Calculated properties

| Crystal | Space group | Case | Theory | Remark | Result |
|---|---|---|---|---|---|
| gas-phase dissociative ionization e⁻ + n-C3F7I → C2F5⁺ + CF2I + 2 e⁻ | - | parent molecule: heptafluoro-1-iodopropane | r²SCAN-D4//ωB97X-D3(BJ) | - | thermodynamic threshold energy at 0 K 12.63 eV |
| Sn-doped InGaZnO₄ (R3m, 25% of In sites substituted, 3.1×10²¹ cm⁻³) | - | gallium and zinc occupying different crystal layers, neutral dopant superlattice, r2SCAN cell parameters of the undoped host, SOC excluded | HSE06 on r²SCAN geometries | this method missed its lab check | calculated host band gap change from the same number of free electrons alone (jellium countercharge, no dopant atoms) -0.244 eV; optical gap widening in a charged cell of the undoped host with as many extra electrons and a uniform positive background 1.878 eV; m*e,opt of the undoped host at matched carrier density with jellium compensation 0.610 m₀; unscreened ħω_p (undoped host, same electron count, jellium background) 2.63 eV |
| MgGa2 | Pbam | r2SCAN structure, axes c < a < b | DFT-PBEsol | - | ballistic-limit conductance per cross-sectional area, current crossing the (001) plane 0.557 ×10¹⁵ S/m²; ballistic-limit conductance per cross-sectional area, current crossing the (100) plane 0.424 ×10¹⁵ S/m²; ballistic-limit conductance per cross-sectional area, current crossing the (010) plane 0.306 ×10¹⁵ S/m²; ballistic-limit conductance per cross-sectional area, current crossing the (110) plane 0.418 ×10¹⁵ S/m²; ballistic-limit conductance per cross-sectional area, current crossing the (101) plane 0.540 ×10¹⁵ S/m²; ballistic-limit conductance per cross-sectional area, current crossing the (011) plane 0.552 ×10¹⁵ S/m² |
| TiN(111)–orthorhombic Hf₀.₅Zr₀.₅O₂–TiN(111) sandwich structure with its oxygen content raised by 5.6 atoms/nm² | - | Ti atom (bonded to 3 N at 1.99 to 2.09 Å, 2 O at 2.15 Å and 1 F at 2.42 Å; bonded to the added F; in the electrode's outer plane that the polarization points away from) at F on O's site (1.3 Å outside the electrode's outer plane that the polarization points away from) in a stack | LAK ΔSCF on r²SCAN geometries | atoms' shifts narrowly missed their lab check; one small model of the interface; the oxide has a head-to-head domain wall | EB(Ti 2p3/2) relative to EF, calibrated to one measured peak 454.69 eV; Ti 2p core-level shift relative to the mean binding energy inside the defect-free electrode -0.33 eV |
| an O vacancy in a stack of amorphous Al2O3 between Mo(110) electrodes with 6.2 more O per nm² | - | 1.2 Å from the electrode's outer plane at interface 1, at a site bonded to 1 Al + 3 Mo, 8.9×10¹³ per cm² | DFT-PBEsol | one site in one model; not checked against measurements | defect formation energy, EF set by the metal electrode, μ from the total energy of the O₂ molecule 3.84 eV; scavenging energy for moving this site's O to an interstitial site inside the electrode (negative = favourable) 2.65 eV; ΔE(O: this site → nearer interface), negative if favorable -0.87 eV |
| otherwise clean (101̄0) surface of β-Si₃N₄ at an adsorbed HCl coverage of 6.8 nm⁻² | - | 1.32 nm² slab cell | r²SCAN+rVV10 | a rebuilt layer, which a real surface needn't reach; from a provisional projection | initial-state average ICOHP of the back bonds to N left unbroken, for surface Si that gains 1 added Cl neighbors -9.36 eV; back-bond strength as mean ICOHP after modification, intact Si–N bonds of surface Si bonded to 1 added Cl -8.20 eV |
| adsorbate-free Mo(110) | - | band of the symmetric Mo-F stretch of F bonded to three Mo (one mode per cell) at the reacting site before the step F* + H* → HF (earlier: HF dissociates at a bond to H), 1.1 nm² per periodic cell | r²SCAN+rVV10 | - | average bond length for the stretching mode 2.213 Å; k∥ (Cartesian, interatomic, along the bond) 4.7 eV/Å² |
| gas-phase reaction SiH3N(C(CH3)(NCH(CH3)2))(CH(CH3)2) → SiH3N(C(CH3)(NCH(CH3)2))(CHCH3) + CH3 | - | - | r²SCAN-D4//PBE0-D3(BJ) | not checked against measurements | heat of reaction, ΔH, at 298 K 273.7 kJ mol⁻¹ |
| unsupported (111) nanosheet comprising 8 cationic layers of orthorhombic Pca21-HfO₂ | - | P ∥ c, 4 H₂O(ads) per face and 1 H⁺ transferred (+ face → − face) per 45 Å² cell | r²SCAN+rVV10 | not checked against measurements | average bond length d_avg of O coordinated to 3 metal atoms at the surface with positive polarization charge 2.12 Å; average Bader charge of 3-fold coordinated O on the positive polar surface -1.31 e; average bond length d_avg of O coordinated to 4 metal atoms at the surface with positive polarization charge 2.16 Å; average Bader charge of 4-fold coordinated O on the positive polar surface -1.33 e; mean M–(μ_1-OH) distance on the P+ side 2.10 Å; average QTAIM charge of OH with 1 cation neighbor at the surface with positive polarization charge -0.68 e |
| Mg atom at a Σ9 [11̄0] asymmetric tilt boundary with (111)/(1̄1̄5) boundary planes in fcc Cu | - | A = 1.00 nm² per solute | DFT-r2SCAN | only its sign was checked against measurements | Rice-Wang ΔW_sep per solute, most favorable free-surface site on either side of the fracture (< 0 embrittling) -0.35 eV; change in work of separation per unit area (solute at its most stable site on either fracture surface) -0.06 J/m2 |
| a-Ga-Zn-O (cation ratio Ga:Zn = 1:1) | - | Zn atom (neighbours O at 1.88, 1.94 and 1.95 Å; nearest metal Zn at 2.82 Å; 2.14 Å from the defect) at an O vacancy (charge +1; the missing O was bonded to 4 Zn; nearest metals Zn at 1.9 Å, Zn at 1.9 Å, Zn at 2.1 Å, Zn at 2.8 Å and Ga at 3.3 Å) | LAK on r²SCAN geometries | a learned potential made the glass; this form is never the stable one in HSE06 | s-orbital spin population in the atom's PAW sphere 0.002 electrons; α minus β p-electron population in the atom's PAW sphere 0.005 electrons; local d spin magnetization in the PAW sphere 0.011 electrons |
| alpha-Al2O3 | R-3c | C on O's site, charge -1, spin 1/2, about C2 symmetry, nucleus: Al with 5 O at 1.87 to 2.10 Å and 1 C at 1.96 Å, 1.96 Å from the atom with the most spin, mean of 2 alike | PBEsol on HSE06 geometries | the isotropic part lacks core polarization | a_iso(²⁷Al) 57.3 MHz; axial part b of the aluminum-27 hyperfine interaction (A∥ = A_iso + 2b) 6.04 MHz |
| amorphous In-Ga-Zn oxide (In:Ga:Zn = 4:1:1) | - | O atom (bonded to 3 In and 1 Ga; 3.18 Å from the defect) at an O vacancy holding two H (charge 0; as two H on metals; the missing O was bonded to 3 In and 1 Zn; nearest metals In at 2.1 Å, In at 2.1 Å, In at 2.1 Å, In at 3.3 Å and In at 3.8 Å) | DFT-r2SCAN | such values missed their lab check; a learned potential made the glass; includes a lasting rearrangement of the glass | ¹⁷O C_Q -1.82 MHz; asymmetry parameter η of the electric field gradient tensor 0.42 |
| β-Ga2O3 | C2/m | Ni on Ga's site, octahedral Ga site, charge -1, 2 unpaired electrons | DFT-r2SCAN | - | Ni displacement from the ideal lattice site 0.04 Å |
| w-AlN | - | Os_{Al}, charge +1, atom: N with 3 Al at 1.91 Å and 1 Os at 1.96 Å, 2.0 Å from the defect | r²SCAN ΔSCF | such values missed their lab check | change in nitrogen 1s binding energy from its perfect-crystal value 1.08 eV; N 1s BE shift due to initial-state effects, relative to the perfect lattice 1.54 eV; ΔEB(N 1s) due to final-state effects (vs. the pristine host) -0.46 eV |
| melt-quenched amorphous InGaZnO₄ (quench rate 3 K/ps) | - | O atom (bonded to 1 In and 3 Zn; 3.50 Å from the defect) at interstitial H (charge +1; as a hydroxyl; nearest metals Zn at 2.4 Å, Zn at 2.4 Å, In at 2.5 Å, Ga at 2.6 Å and Ga at 2.9 Å) | DFT-r2SCAN | such values missed their lab check; a learned potential made the glass; includes a lasting rearrangement of the glass; the sign means little, as η is near 1 | ¹⁷O C_Q -2.14 MHz; asymmetry parameter η of the electric field gradient tensor 0.97 |
| Al₀.₇₅Sc₀.₂₅N (wurtzite), Zn content 8.33% and Ti content 8.33% of cation sites | - | 0 GPa, Al₂₈Sc₁₂Ti₄Zn₄N₄₈ quasirandom supercell, single configuration, one polar domain | DFT-PBEsol | the same calculation in r2SCAN+rVV10 missed its lab check | piezoelectric coefficient d33 26.2 pm/V; piezoelectric coefficient d31 -9.5 pm/V; piezoelectric coefficient d15 -2.7 pm/V; effective piezoelectric coefficient d33,f of a clamped film along c 13.41 pm/V |
| diamond-cubic Ge | Fd3̄m, cubic | Znᵢ, at the measured lattice, charge +2, atom: Ge with 4 Ge at 2.47 to 2.52 Å and 1 Zn at 2.56 Å, 2.6 Å from the defect | r²SCAN ΔSCF | such values missed their lab check; one k-point can split like atoms by about 0.3 eV; less sure, as charge may have moved towards the hole | change in germanium 2p binding energy from its perfect-crystal value 0.62 eV; ΔEB(Ge 2p) due to final-state effects (vs. the pristine host) -0.05 eV |
| AlN (wurtzite), Zn content 16.7% and Hf content 16.7% of cation sites | - | (0001) film, +1% biaxial strain, one Al₃₂Zn₈Hf₈N₄₈ SQS | DFT-PBEsol | not checked against measurements | lattice parameter a 3.251 Å; c 5.002 Å |
| the reaction TaH2Cp2* → TaHCp2* + H* on Si-terminated TaSi2(10-12) | - | - | rev-vdW-DF2 | this method puts whole depositions too far uphill | reaction energy with each species adsorbed separately 0.05 eV |
| CHF₃ on θ = 0.25 ML O (fcc hollows, 2×2) on Ir(111) | - | adsorbed without dissociation, 0.98/nm² | r²SCAN+rVV10 | - | substrate deformation energy E_def,sub 0.00 eV; deformation energy of the adsorbate 0.01 eV; ΔE_int of the deformed adsorbate and slab -0.36 eV; change in nonlocal dispersion energy on adsorption -0.22 eV; change in zero-point energy upon adsorption 0.01 eV; highest harmonic vibrational frequency of the adsorbate 3118 1/cm |
| W-site Pd in amorphous WN | - | arithmetic mean over sites | RPBE on r²SCAN geometries | not checked against measurements; a learned potential made the glass; some hops differ from the host atom's; sites were chosen for an easy hop of the host's atom | binding energy to a neighboring W vacancy (positive = attractive) -0.20 eV |
| bare Co(0001) | - | reaction Ru(tmm)(CO)3 → Ru(tmm)(CO)2* + CO* (Ru(tmm)(CO)3 = tricarbonyl(trimethylenemethane)ruthenium) at a full inhibitor layer of butanethiol (bound by BuSH → C4H9S* + ½ H2; 6.1 per nm²), 1.47 nm² cell | r²SCAN+rVV10 | not checked against measurements; other bonds change too; the inhibitors move aside, over an unknown barrier; the top may be a constrained point on the way into the layer | ETS relative to the separated reactants 6.49 eV; increase in TS energy caused by the inhibitor, relative to the uninhibited surface, each at its best site 9.17 eV |
| an isolated pair of neutral Se and Sb atoms | - | lowest electronic state found, relative to the separate atoms | scalar-relativistic CCSD(T) | not checked against measurements; less sure, as one determinant describes the pair poorly | V(r = 0.4 Å) 4952.5 eV |